First-principles data

compound, system, method, remark, peak cross-section of the O K-edge absorption (1st of 2 peaks) [Mb], peak cross-section of the O K-edge absorption (2nd of 2 peaks) [Mb]
amorphous In-Ga-Zn-O (In:Ga:Zn = 2:1:2), "O atom (of a hydroxyl; neighbours Zn at 2.09 Å (which has 4 O), In at 2.19 Å (6 O), In at 2.20 Å (6 O); H at 0.998 Å; 1.0 Å from the defect) at interstitial H (charge +1; as a hydroxyl; nearest metals In at 2.6 Å, Zn at 2.7 Å, In at 2.7 Å, In at 2.7 Å and In at 2.8 Å), 1 eV smearing, energy calibration from the experimental ZnO peak position", r2SCAN with a full core hole, not checked against measurements; a learned potential made the glass, 0.63, 1.55